DFT results

Calculations on the reaction Mo(cht)(CO)3 → Mo(cht)(CO)2* + CO (Mo(cht)(CO)3 = tricarbonyl(cycloheptatriene)molybdenum) on amorphous SiO2 with 4.1 OH per nm² (1.45 nm² cell, gas at 10 Pa) with transition-state theory on rev-vdW-DF2//r2SCAN+rVV10 (remark: this method missed its lab check on sticking probabilities; one patch of a glass that a learned potential made; the slab has a lower form) yield a log10(net TOF / s⁻¹) at 150 °C, without competing reactions of -11.7, a log10(net TOF / s⁻¹) at 250 °C, without competing reactions of -9.7, a log10(net TOF / s⁻¹) at 350 °C, without competing reactions of -8.4 and a log10(net TOF / s⁻¹) at 450 °C, without competing reactions of -7.3.